When AlGaInN3 [Imm2] (+3.6% (001) biaxial strain) is calculated with r2SCAN meta-GGA, the conduction-band effective mass is 0.16 m_0. We ran DFT (PBE) on FePd2LiO4 [C2/m] and found that its formation energy is -1.01 eV/atom. We ran DFT (PBE) on NbMnP2 [P-3m1] (under 3 GPa pressure) and found that its cell parameter a is 3.290 angstrom, its c-axis length is 6.058 angstrom, its volumetric mass density is 6.135 g/cc, its ⟨dNN⟩ is 2.383 angstrom, its minimum first-shell coordination distance d_min of Mn is 2.332 angstrom and its longest center-to-vertex distance in the Mn coordination polyhedron is 2.332 angstrom. We ran DFT (PBEsol) on SnHfS4 [P-4m2] and found that its DOS within ~0.2 eV of EF is 0.110 states/eV per atom.